Simulation summary

Q: What does r²SCAN+rVV10 give for hexagonal K4NaAuP2 in P6_3/mmc?
A: The nearest neighbours (Au–P) is 2.37 Å, the nearest neighbours (Na–Au) is 3.16 Å and the nearest neighbours (K–P) is 3.21 Å.

Q: What does r²SCAN+rVV10 give for NaIn2UBr8 in P2/m?
A: The nearest neighbours (In–Br) is 2.82 Å, the nearest neighbours (U–Br) is 2.85 Å and the nearest neighbours (Na–Br) is 2.92 Å.

Task: estimate the DFT (r2SCAN) result for rhombohedral BaIr2Cu in R3m.
Answer: nearest neighbours (Ir–Ir) 2.52 Å, nearest neighbours (Ir–Cu) 2.56 Å and nearest neighbours (Ba–Cu) 3.03 Å

Q: What does DFT (r2SCAN) give for tetragonal Sc4AgAl3 in I4/mmm?
A: The nearest neighbours (Sc–Ag) is 2.94 Å and the nearest neighbours (Sc–Al) is 2.94 Å.

Task: estimate the r²SCAN+rVV10 result for orthorhombic RbKTe in Pnma.
Answer: nearest neighbours (K–Te) 3.43 Å and nearest neighbours (Rb–Te) 3.72 Å

Q: What does r²SCAN+rVV10 give for Rb2SnS3 in C2/m?
A: The nearest neighbours (Sn–S) is 2.34 Å and the nearest neighbours (Rb–S) is 3.22 Å.

Task: estimate the DFT (r2SCAN) result for orthorhombic UPt in Cmcm.
Answer: nearest neighbours (U–Pt) 2.89 Å

Q: What does DFT (r2SCAN) give for trigonal RbAgTiF6 in P312?
A: The nearest neighbours (Ti–F) is 1.88 Å, the nearest neighbours (Ag–F) is 2.45 Å and the nearest neighbours (Rb–F) is 2.83 Å.

Task: estimate the r²SCAN+U result for monoclinic CaCu3Mn2Ru2O12 in C2/m.
Answer: nearest neighbours (Cu–O) 1.89 Å, nearest neighbours (Ru–O) 1.94 Å, nearest neighbours (Mn–O) 1.96 Å and nearest neighbours (Ca–O) 2.54 Å

Q: What does DFT (r2SCAN) give for Li2Ag3NpS6 in C2/m?
A: The nearest neighbours (Np–S) is 2.55 Å, the nearest neighbours (Li–S) is 2.58 Å and the nearest neighbours (Ag–S) is 2.59 Å.

Task: estimate the DFT (r2SCAN) result for Pt9Al2Sn in P4/mmm.
Answer: nearest neighbours (Pt–Al) 2.74 Å, nearest neighbours (Pt–Pt) 2.74 Å and nearest neighbours (Pt–Sn) 2.78 Å

Task: estimate the DFT (r2SCAN) result for orthorhombic Ga2SnS4 in Cccm.
Answer: nearest neighbours (Ga–S) 2.27 Å and nearest neighbours (Sn–S) 3.05 Å